DFT results

Formula & Symmetry & Case & Theory & Remark & Result \\
\hline
rhombohedral YOF & #166 & interstitial B atom & HSE06 hybrid DFT & a lower state may be missing; a charge may not be stable; the host's gap may be too narrow; this method missed its lab check & (−/0) CTL above the VBM 5.12 eV; (−/0) CTL below the CBM 1.51 eV; (2−/−) CTL above the VBM 5.16 eV; (2−/−) CTL below the CBM 1.47 eV \\
bare Cu(111) & - & reaction SiH2I2 → SiHI2* + H*, 0.88 nm² cell & optB88-vdW//r2SCAN+rVV10 & not checked against measurements & ΔE$_{r}$ for forming the adsorbed products from the non-interacting reactants -1.11 eV \\
amorphous phase of Mo$_{80}$Al$_{20}$ & - & generated by melt quenching & DFT (PBEsol) & one sample is partly crystalline; not fully relaxed; a learned potential made the glass & representative Al-to-nearest-Al distance 2.66 angstrom; typical Al→Mo NN distance 2.59 angstrom; representative Mo-to-nearest-Mo distance 2.54 angstrom \\
Pca21-phase ZrO$_{2}$ doped with 12.5% Gd and 6.25% Si (cation-site basis) and containing 3.12% compensating O vacancies (O-site basis) & - & σ = 0, Zr$_{26}$Gd$_{4}$Si$_{2}$O$_{62}$ SQS (one configuration), monodomain, direction 1 = longest axis, direction 3 = +P defined from the fluorite structure & r2SCAN+rVV10 & not checked against measurements; the polar phase is strongly distorted & piezoelectric stress coefficient e$_{31}$ 1.57 C/m²; piezoelectric stress coefficient e$_{32}$ -0.54 C/m²; piezoelectric stress coefficient e$_{15}$ 0.16 C/m²; piezoelectric stress coefficient e$_{24}$ 0.86 C/m² \\